Calculated properties

Na4Au3Al [R3m], element: Al / HSE06, with a core hole and no reference / mean Al 2p3/2 BE (HSE06 with a core hole): 72.68 eV